DFT results

When hydrolysis of the Hf–N bond by liquid water in the Hf(OH)3-NHHf(OH)3 cluster model of an oxidized hafnium nitride surface (model with 3 extra explicit waters, bond hydrolysis in pure water) is calculated with r²SCAN-D4/SMD//B3LYP-D4 (remark: this method missed its lab check; the change with temperature is unreliable; the metal has fewer neighbors than in many solids, so may react far more easily than its film; the metal may hold too few waters; ωB97M-V's barriers on metals are below measured ones; forms with a further bridge, which can be much lower, were left out), the log10 of the per-bond transition state theory rate in s⁻¹ at 80 °C in pure H2O is 6.2 and the log10 of the per-bond transition state theory rate in s⁻¹ at 160 °C in pure H2O is 7.6.
When the aqueous cleavage of the Ge-H bond of GeH2(SiH3)-H (a cluster model of SiGe) by HF (3 further explicit waters, etchant at 1 mol/L, direct path with no adduct) is calculated with ωB97M-V/C-PCM//B3LYP-D4 (remark: this method missed its lab check; the change with temperature is unreliable; ωB97M-V's barriers for Ge and SiGe are far above those from measured etch rates), the log10 k (Eyring, per bond, k in s⁻¹, 80 °C, 1 M etchant) is -11.4.
When the cleavage of the Si–F bond in Si(OH)3-F by aqueous H3PO4 (explicit solvation by 3 further H2O, 1 mol dm⁻³ etchant, by an associative mechanism) is calculated with LC-ωPBE-D3(BJ)/SMD//B3LYP-D4 (remark: this method missed its lab check; the change with temperature is unreliable), the log10 k (Eyring, per bond, k in s⁻¹, 80 °C, 1 M etchant) is 1.1 and the log10 k (Eyring, per bond, k in s⁻¹, 160 °C, 1 M etchant) is 1.1.
When the aqueous cleavage of the B-N bond of B(OH)2-NHBH2 (a cluster model of boron nitride) by HF2⁻ (explicit solvation by 3 further H2O, 1 mol dm⁻³ etchant, by an associative mechanism) is calculated with PBE0-D3(BJ)/SMD//B3LYP-D4 (remark: this method missed its lab check; the change with temperature is unreliable), the log10 k (Eyring, per bond, k in s⁻¹, 80 °C, 1 M etchant) is 1.6.
We ran PBE0-D3(BJ)/SMD//B3LYP-D4 on GeF3-OSiH3 + F⁻(aq) (Ge–O cleavage, SiGe oxide cluster model) (explicit solvation by 3 further H2O, 1 mol dm⁻³ etchant, by an associative mechanism) (remark: this method missed its lab check; the change with temperature is unreliable) and found that its log10 k (Eyring, per bond, k in s⁻¹, 80 °C, 1 M etchant) is 5.1.
When the aqueous cleavage of the Si-Si bond of SiH3-SiH3 (a cluster model of silicon) by two HF (3 additional explicit water molecules, 1 M preassociated etchant, direct pathway without adduct formation) is calculated with LC-ωPBE-D3(BJ)/SMD//B3LYP-D4 (remark: this method missed its lab check; the change with temperature is unreliable), the log10 of the per-bond transition state theory rate in s⁻¹ at 80 °C with 1 M preformed etchant complex is -8.0.
We ran PBE0-D3(BJ)/SMD//B3LYP-D4 on Si–O bond cleavage in Si(OSiH3)3-OH (a cluster model of SiO2) by H2O2 in aqueous solution with the reagent's O–O bond left intact (explicit solvation by 3 further H2O, 1 mol dm⁻³ etchant, by an associative mechanism) (remark: this method missed its lab check; the change with temperature is unreliable) and found that its log10 k (Eyring, per bond, k in s⁻¹, 80 °C, 1 M etchant) is -1.4.
We ran r²SCAN-D4/SMD//B3LYP-D4 on the Si–O bond-breaking reaction of the SiO2 model cluster Si(OH)2F-OSi(OH)3 with HO2⁻ (O–O bond retained) in water (explicit solvation by 3 further H2O, 1 mol dm⁻³ etchant, by an associative mechanism) (remark: this method missed its lab check; the change with temperature is unreliable) and found that its log10 k (Eyring, per bond, k in s⁻¹, 80 °C, 1 M etchant) is 4.8.
We ran DLPNO-CCSD(T)/CBS//B3LYP-D4 plus ωB97M-V/SMD solvation on the aqueous oxidation of the Si-H bond of SiH2(SiH3)-H (a cluster model of silicon) by HO2⁻ (3 further explicit waters, etchant at 1 mol/L, multistep oxidation) (remark: this method missed its lab check; the change with temperature is unreliable) and found that its log10 k (Eyring, per bond, k in s⁻¹, 80 °C, 1 M etchant) is 1.1.
We ran r²SCAN-D4/SMD//B3LYP-D4 on Ge–Si bond oxidation in GeH(SiH3)F-SiH3 (SiGe cluster model) by aqueous H2O2 (3 extra explicit H2O, [etchant] = 1 M, multistep oxidation pathway) (remark: this method missed its lab check; the change with temperature is unreliable; ωB97M-V's barriers for Ge and SiGe are far above those from measured etch rates) and found that its log10 k (Eyring, per bond, k in s⁻¹, 80 °C, 1 M etchant) is -1.4.
When H3PO4-mediated Ga–N bond scission in aqueous [Ga(OH)3–NH2]⁻ (cluster model for GaN in alkaline media) (3 additional explicit water molecules, 1 M etchant, pathway in which the metal first binds the incoming group) is calculated with LC-ωPBE-D3(BJ)/SMD//B3LYP-D4 (remark: this method missed its lab check; the change with temperature is unreliable; the metal has fewer neighbors than in many solids, so may react far more easily than its film; the metal may hold too few waters; ωB97M-V's barriers on metals are below measured ones), the log10 k (Eyring, per bond, k in s⁻¹, 80 °C, 1 M etchant) is 7.1 and the log10 k (Eyring, per bond, k in s⁻¹, 160 °C, 1 M etchant) is 8.1.
We ran LC-ωPBE-D3(BJ)/SMD//B3LYP-D4 on the oxidation of the Si-Si linkage in SiH2(OH)-SiF3 (a molecular model of silicon) in aqueous media with H2O2 as the oxidant (3 extra explicit H2O, [etchant] = 1 M, multistep oxidation pathway) (remark: this method missed its lab check; the change with temperature is unreliable) and found that its log10 k (Eyring, per bond, k in s⁻¹, 80 °C, 1 M etchant) is 1.2.
When the cleavage of the Ga–Sb bond by HBr in water for the GaCl2(H2O)-SbH2 cluster model of GaSb (via initial addition of the incoming ligand to the metal, 1 M etchant as a preformed complex, 3 added explicit waters) is calculated with PBE0-D3(BJ)/SMD//B3LYP-D4 (remark: this method missed its lab check; the change with temperature is unreliable; the metal has fewer neighbors than in many solids, so may react far more easily than its film; the metal may hold too few waters; ωB97M-V's barriers on metals are below measured ones), the log10 of the per-bond transition state theory rate in s⁻¹ at 80 °C with 1 M preformed etchant complex is 2.2.
We ran r²SCAN-D4/SMD//B3LYP-D4 on the aqueous cleavage of the Ge-Ge bond of Ge(GeH3)(OH)2-GeH3 (a cluster model of germanium) by HF with HCl (3 further explicit waters, etchant at 1 mol/L, its parts already together, associative path) (remark: this method missed its lab check; the change with temperature is unreliable; ωB97M-V's barriers for Ge and SiGe are far above those from measured etch rates) and found that its log10 of the per-bond transition state theory rate in s⁻¹ at 80 °C with 1 M preformed etchant complex is -8.6.
When the aqueous Si(OH)F2-OSiH3 + HF2⁻ reaction (Si–O cleavage, SiO2 cluster model) (1 further explicit water, etchant at 1 mol/L, associative path) is calculated with LC-ωPBE-D3(BJ)/SMD//B3LYP-D4 (remark: this method missed its lab check; the change with temperature is unreliable; with so few waters the separated reactants lie too high, so the etchant seems too reactive), the log10 k (Eyring, per bond, k in s⁻¹, 80 °C, 1 M etchant) is 5.7.
When the aqueous cleavage of the Si-O bond of Si(CH2NH2)(OH)2-OSiH3 (a cluster model of a low-k film or a silane's monolayer) by water (helped by H3PO4) (explicit solvation by 3 further H2O, 1 mol dm⁻³ etchant, by an associative mechanism) is calculated with LC-ωPBE-D3(BJ)/SMD//B3LYP-D4 (remark: this method missed its lab check; the change with temperature is unreliable), the log10 k (Eyring, per bond, k in s⁻¹, 80 °C, 1 M etchant) is 5.7 and the log10 k (Eyring, per bond, k in s⁻¹, 160 °C, 1 M etchant) is 6.8.